Computed values

We ran rev-vdW-DF2 on SiMe3(NMe2) adsorbed on bare cubic TaN(100), distorted (coverage 0.65 per nm², intact) (remark: the thin slab distorts; the surface is metastable, as it has a lower form; at best metastable, as a reacted form is lower in r2SCAN+rVV10) and found that its length of the shortest adsorbate-to-surface N-Ta bond is 2.48 Å.